DFT results

Calculations on Fe9Al8In4 (P1, triclinic) (+2.25% (100) biaxial strain, out-of-plane dimension fixed) with DFT (PBEsol) yield a mean distance to the closest neighbouring atom of 2.499 Å, a shortest In nearest-neighbour distance of 2.577 Å and a longest In–X distance (X = first-shell neighbor) of 3.344 Å.